Calculated properties

formula, case, method, remark, electron affinity [eV]
WSe2, "sheet, two layers, turned 180°, Se over W", HSE06@PBE, -, 3.35
GeSb₂Te₄, "sheet, double layer, interlayer rotation 180°, Te–Te eclipsed across the interface", DFT-LDA, doubtful, 4.23
BiSbSe₂Te, sheet, PBE0@PBE, -, 4.17
GaInS₂, "sheet, two monolayers stacked with a 180° twist, sulfur above indium", PBE+rVV10L, doubtful, 4.99
InGaSe2, "sheet, two layers, parallel, Se over Se", r2SCAN+rVV10, doubtful, 4.54
ILuPTl, "sheet, two monolayers in the same orientation, thallium above iodine", vdW-DF-cx, doubtful, 4.03
Zn2PI, "sheet, two layers, parallel, I over I", PBE+D3(BJ), doubtful, 3.71
SeTeZr, "sheet, two monolayers stacked with a 180° twist, tellurium above zirconium", DFT-LDA, doubtful, 5.51
BiSbTe₃, sheet, PBEsol+D3(BJ), -, 4.23
SnTe₂Zn, "sheet, double layer, interlayer rotation 180°, Te–Te eclipsed across the interface", PBE+D3(BJ), doubtful, 5.29
HfSeTe, sheet, vdW-DF2, doubtful, 4.97
InTe, "sheet, two monolayers in the same orientation, tellurium above indium", PBE+D3, -, 4.05
Bi₂Se₂Te, "sheet, double layer, interlayer rotation 180°, Se–Se eclipsed across the interface", r2SCAN+D3(BJ), -, 4.69
GaSe, "sheet, double layer, interlayer rotation 180°, Se–Se eclipsed across the interface", DFT-LDA, -, 4.08
PtS₂, "sheet, double layer, interlayer rotation 180°, S–S eclipsed across the interface", rev-vdW-DF2, -, 4.78
CdBr2, sheet, PBE+D3, -, 3.94
WSSe, "sheet, two layers, parallel, S over a hollow", DFT-LDA, doubtful, 3.60
BiSbSeTe2, "sheet, two layers, turned 180°, Te over Se", PBEsol+D3, doubtful, 4.54
PtSeTe, "sheet, two monolayers in the same orientation, tellurium above selenium", HSEsol, doubtful, 5.22
IPPbSr, "sheet, two monolayers in the same orientation, lead above strontium", r2SCAN+rVV10, "doubtful: the k-points may have missed a band edge, or a crossing of bands", 6.28
Br₂Pb, "sheet, 2L, parallel orientation, Br eclipsing Br", r²SCAN, -, 4.10
MoTe₂, "sheet, 2L, parallel orientation, Te eclipsing Te", r²SCAN, -, 3.84
CSSiSn, "sheet, 2L, parallel orientation, Sn eclipsing Sn", GGA-PBEsol, doubtful, 3.66
Te₂W, "sheet, two monolayers in the same orientation, tellurium above tungsten", HSE06@PBE, doubtful, 3.29